Mn3Sn [P63/mmc], (0001) surface, 6.5 Å film
functional: PET-OMat-S (machine-learned potential)
surface energy: 1.3 J/m²

Ni2Cu3 [R-3m], (10-11) surface, 6.4 Å film
functional: DFT-r2SCAN
remark: doubtful: it includes the strain energy of another functional's geometry
surface energy: 2.2 J/m²

Cr2Nb2CN(1 1 0) [P4mm], thickness t = 4.3 Å
functional: MACE-MPA-0 (machine-learned potential)
surface energy: 2.2 J/m²

TiW2 [Fmmm], (100) surface, 4.8 Å film
functional: DFT-PBE
surface energy: 3.0 J/m²

silver(11-20) [R-3m], thickness t = 4.3 Å
functional: SCC-DFTB (tight binding)
surface energy: 1.2 J/m²
expt.: Ag (Fm-3m): mean surface energy 1.14 J/m² (crystal-vapor)

Na2Au [I4/mcm], (101) surface, 11.0 Å film
functional: DFT-PBEsol
surface energy: 0.4 J/m²

Cu2Ni(1 0 0) [Immm], thickness t = 3.7 Å
functional: DFT-PBEsol
surface energy: 2.2 J/m²

WZ indium phosphide(11-20), thickness t = 4.2 Å
functional: MACE-MPA-0 (machine-learned potential)
surface energy: 0.5 J/m²
expt.: InP (F-43m): surface energy 0.86 J/m² ((110) face, fracture surface energy)

marcasite-type iron diselenide(1 0 0) [Pnnm], thickness t = 7.0 Å
functional: DFT-PBE
remark: doubtful: it includes the strain energy of another functional's geometry
surface energy: 1.7 J/m²

C54 titanium disilicide(1 0 0) [Fddd], thickness t = 4.8 Å
functional: DFT-PBE
remark: doubtful: it includes the strain energy of another functional's geometry
surface energy: 2.0 J/m²

Al2GaAs3(1 0 0) [I-4m2], thickness t = 6.1 Å
functional: MACE-MPA-0 (machine-learned potential)
surface energy: 0.6 J/m²

In5P2As2Sb(1 0 0) [I-4m2], thickness t = 8.6 Å
functional: DFT-PBEsol
surface energy: 0.5 J/m²

zinc-blende GaAs [F-43m], (110) surface, 14.2 Å film
functional: DFT-PBE
surface energy: 0.6 J/m²
expt.: surface energy 0.86 J/m² (zinc-blende, (110) face)

chalcopyrite copper indium diselenide(1 1 0) [I-42d], thickness t = 8.2 Å
functional: DFT-r2SCAN
surface energy: 0.4 J/m²

t-tellurium(0001), thickness t = 9.9 Å
functional: DFT-r2SCAN
surface energy: 0.4 J/m²

Mg2Be4P3N [Cm], (010) surface, 5.3 Å film
functional: DFT-PBEsol
surface energy: 0.8 J/m²

Ca2SbBr(11-20) [P-6m2], thickness t = 10.6 Å
functional: SCAN
remark: doubtful: it includes the strain energy of another functional's geometry
surface energy: 0.2 J/m²

gamma-titanium aluminide(1 0 1) [P4/mmm], thickness t = 13.9 Å
functional: PET-OMAD-S (machine-learned potential)
surface energy: 1.8 J/m²

eta-Sn4Au(0 0 1) [Ccce], thickness t = 6.6 Å
functional: DFT-PBEsol
remark: doubtful: it includes the strain energy of another functional's geometry
surface energy: 0.6 J/m²

FeNi3(1 0 0) [Pmmn], thickness t = 6.0 Å
functional: DFT-PBEsol
surface energy: 2.4 J/m²

ZrO2 [Pnma], (001) surface, 4.8 Å film
functional: rigid-ion Morse (force field)
surface energy: 0.9 J/m²
expt.: ZrO2 (phase not stated): mean surface energy 0.6 J/m²

CoTiSi(1 0 0) [Pnma], thickness t = 12.1 Å
functional: DFT-PBEsol
surface energy: 3.0 J/m²

RhCu2 [I4/mmm], (001) surface, 10.9 Å film
functional: DFT-PBEsol
surface energy: 2.2 J/m²

AlGa3InAs5(0 1 0) [Imm2], thickness t = 6.1 Å
functional: PET-MAD-S 1.6 (machine-learned potential)
surface energy: 0.7 J/m²

AgAu5(1 0 0) [C2/m], thickness t = 21.5 Å
functional: MACE-MPA-0 (machine-learned potential)
surface energy: 0.6 J/m²

Ga3AlAs4 [R3m], (11-20) surface, 10.0 Å film
functional: DFT-r2SCAN
remark: doubtful: it includes the strain energy of another functional's geometry
surface energy: 0.8 J/m²

orthorhombic ZnGeN2 [Pna21], (100) surface, 13.8 Å film
functional: DFT-PBE
surface energy: 1.5 J/m²

L21 SnCo2Ti(1 1 0), thickness t = 8.5 Å
functional: DFT-r2SCAN
remark: doubtful: it includes the strain energy of another functional's geometry
surface energy: 2.0 J/m²

TiHfN(1 0 0) [Pmn21], thickness t = 4.7 Å
functional: PET-OMAD-S (machine-learned potential)
surface energy: 2.4 J/m²

orthorhombic nickel germanide(0 1 0) [Pnma], thickness t = 3.5 Å
functional: DFT (LDA)
surface energy: 1.6 J/m²

CdSe [Fm-3m], (001) surface, 14.3 Å film
functional: DFT-PBE
surface energy: 0.2 J/m²

aluminum antimonide(1 1 0), thickness t = 13.1 Å
functional: DFT-PBE
remark: doubtful: it includes the strain energy of another functional's geometry
surface energy: 0.5 J/m²